First-principles data

Crystal	Symmetry	Case	Functional	Substitution energy E_sub [eV]
MgZn₇O₈	R3m	Co_Zn (site 4 of 7), substitution level 1/21	r2SCAN+rVV10	1.17